[r2SCAN molecular dynamics] clean Si(100)-p(2×2) with buckled dimers, one impact of a neutral 25 eV C atom, normal incidence, aimed 0.1 Å from the topmost Si atom, impact parameters 0.10 Å to top-layer Si and 1.82 Å to Si lying 1.4 Å below the top, slab temperature 0 K, depth measured from the topmost host atom (negative above it) (remark: one trajectory, not a mean): potential energy gained by the system at time 0.4 fs = -0.30 eV, potential energy gained by the system at time 3.6 fs = -0.81 eV, potential energy gained by the system at time 6.6 fs = -2.00 eV, potential energy gained by the system at time 9.6 fs = -2.03 eV, potential energy gained by the system at time 13.2 fs = 17.11 eV, potential energy gained by the system at time 15.1 fs = 6.15 eV